Computed values

- KYHf2O6 (Amm2), at 15 GPa: DFT-PBEsol volume 12.5 Å³/atom
- Ru3Si2 (P-6m2): AM05 volume 14.5 Å³/atom
- ScInO3 (I4/mcm): DFT-PBEsol volume 12.7 Å³/atom
- Janus SnSSe, +0.8% biaxial strain in the (0001) plane: GLLB-SC calculated smallest direct gap 1.859 eV
- AgCuCl2 (R3m): MS2 mean electron mass 0.23 m_e
- VPbS2 (P63/mmc), -3% biaxial strain in the (11-20) plane, other dimensions held: DFT-r2SCAN mean distance to the nearest neighbour 2.442 Å, shortest distance from Pb to its first shell of neighbours 2.805 Å, longest distance from Pb to its first shell of neighbours 3.277 Å
- ordered HfS1.5Se0.5 (P3m1): PBE+D3(BJ) lattice constant a 3.636 Å, lattice constant c 11.80 Å, density 6.539 g/cm³, mean distance to the nearest neighbour 2.563 Å, shortest distance from Hf to its first shell of neighbours 2.532 Å, longest distance from Hf to its first shell of neighbours 2.668 Å
- CdSe5 (Pmn21): HSE06@PBE calculated smallest direct gap 1.164 eV
- Li4Na2HgPb (P4/mmm): PET-OMAD-S (machine-learned potential) energy of formation -0.25 eV/atom
- CoV2RuO6 (R3), +2% biaxial strain in the (0001) plane, other dimensions held: DFT-PBEsol net moment 0.30 μB/atom
- SnSi5C6 (P3m1), +1.5% biaxial strain in the (0001) plane: PET-OMat-S (machine-learned potential) energy relative to the unstrained cell 7.253 meV/atom, mean in-plane stress, positive in tension 6.606 GPa
- SrMgFeH6 (F-43m): DFT-PBE (remark: doubtful) hole mass (harmonic mean over directions) 7.788 m_e